{"formula": "a shorted capacitor of wurtzite Al0.67Sc0.33N (0001) between Ti-ended TiN(111) electrodes", "case": "8 cation planes thick, ordered alloy with zigzag chains of the rarer cation, rock-salt TiN strained to fit the film, single domain, with Ga in place of all the outermost cations at its top interface, polarized away from the top interface, planes counted from the interface that the polarization points away from", "xc": "r2SCAN+rVV10", "remark": "not checked against measurements; the electrode is strained by up to 5.6%; an interface reacted", "density of states at the Fermi level in cation plane 7 [per eV per cation]": 0.0063, "density of states at the Fermi level in cation plane 8 [per eV per cation]": 0.022}
{"formula": "monoclinic HfO2", "sg": "P21/c", "case": "In on Hf's site next to interstitial Li, charge -1, spin 1/2, about C1 symmetry, nucleus: Hf with 7 O at 2.04 to 2.24 Å, 3.6 Å from the atom with the most spin", "xc": "HSE06", "remark": "hardly checked against measurements for such a metal; this charge is never the stable one; the orbital term is left out, and may be large; the isotropic part lacks core polarization", "isotropic ¹⁷⁷Hf hyperfine coupling a [MHz]": 9.88, "axial ¹⁷⁷Hf hyperfine coupling b (A∥ = a + 2b) [MHz]": -0.34}
{"formula": "hydroxylated α-Al2O3(0001), with 15.3 bridging OH per nm²", "case": "reaction O-AlEt2* + O3 → O-AlEt(CH2CH2-OOOH)* (oxidant's insertion; following O-H* + AlEt3 → O-AlEt2* + C2H6; the grafted Al is bonded to one O and one OH of the surface), 1.37 nm² cell", "xc": "RPBE//r2SCAN+rVV10", "remark": "not checked against measurements; a barrierless path may exist; a lower path may exist; one determinant describes ozone poorly", "transition-state energy (relative to the separated reactants) [eV]": 0.22, "reverse barrier [eV]": 1.70}
{"formula": "wurtzite aluminum nitride", "case": "Cr incorporated on the Al sublattice (Cr_Al), spin magnetic moments of 1 and 2 μB in charge states +2 and +1, respectively", "xc": "HSE06", "mass-weighted displacement ΔQ between the charge states (+2/+1) [amu^½ Å]": 0.80, "largest displacement of an atom between the charge states (+2/+1) [Å]": 0.07}
{"formula": "p(2×2)-reconstructed Ge(100) slab (initially adsorbate-free, tilted dimers) with Cl added at a surface density of 3.1 nm⁻²", "case": "recoil ejection of Cl from the surface, one trajectory with 4.041 eV imparted along the outward normal to the topmost atom, Cl, held to the surface by 1 Cl-Ge bond, 1.28 nm² surface cell at 0 K", "xc": "r2SCAN molecular dynamics", "rise of the Cl (at 13.14 fs) [Å]": 0.58, "rise of the Cl (at 25 fs) [Å]": 1.02, "rise of the Cl (at 42.73 fs) [Å]": 1.55, "rise of the Cl (at 65.66 fs) [Å]": 2.06, "rise of the Cl (at 92.35 fs) [Å]": 2.55}
{"formula": "Al(CH3CH(CH2)CH3)3F* + RuF4* → Al(CH3CH(CH2)CH3)2F* + Ru(CH3CH(CH2)CH3)F4* on the Al/Ru-terminated RuAl(110) surface", "xc": "harmonic transition-state theory on optB88-vdW//rev-vdW-DF2", "remark": "the same calculation in rev-vdW-DF2 missed its lab check on barriers; the barrier may be too low, as DFT didn't follow the whole path", "log10 of the forward rate constant in s⁻¹ (200 °C, per site at unit coverages)": 3.2, "log10 of the forward rate constant in s⁻¹ (300 °C, per site at unit coverages)": 5.0, "log10 of the forward rate constant in s⁻¹ (400 °C, per site at unit coverages)": 6.3, "log10 of the backward rate constant in s⁻¹ (300 °C, per site at unit coverages)": 0.7}
{"formula": "ordered Hf0.5Zr0.5O2", "sg": "No. 7", "case": "W-vacancy pair (W_Hf–V_O), polar orthorhombic phase, Hf and Zr in alternate (001) planes, charge -2, on the O site with 2 Zr at 2.04 to 2.16 Å and 1 Hf at 2.13 Å, atom: W with 5 O at 2.04 to 2.36 Å and 1 Zr at 2.70 Å, part of the defect", "xc": "PBEsol ΔSCF on r2SCAN geometries", "remark": "such values missed their lab check, which had only other elements", "core-level W 4f binding-energy shift (relative to W on Hf's site at charge +2) [eV]": -4.78}
{"formula": "ordered Mg0.75Cd0.25Te", "sg": "No. 215", "case": "Au incorporated on the Mg sublattice (Au_Mg), ordered phase of the alloy", "xc": "r2SCAN+rVV10", "distance from the Au atom to its nearest neighbour, Te (charge 0) [Å]": 2.74, "displacement of the Au atom from the lattice site (charge 0) [Å]": 0.02, "distance from the Au atom to its nearest neighbour, Te (charge -1) [Å]": 2.76, "displacement of the Au atom from the lattice site (charge -1) [Å]": 0.03}